Simulation summary

| Crystal | Symmetry | Method | Theoretical band-gap energy [eV] |
|---|---|---|---|
| ordered Ta0.25Nb0.75 | P2/m, No. 10 | LDA (VWN) | 0.00 |